First-principles data

With DFT-r2SCAN, we obtain for a pair of substitutional chlorine (replacing molybdenum) and interstitial hydrogen atoms in molybdenum in Im$\bar{3}$m (supercell: 108 sites, separation: 2.20 Å, shared host neighbors: none, Mo neighbors of H: 3) a shortest H-Mo distance of 1.84 Å.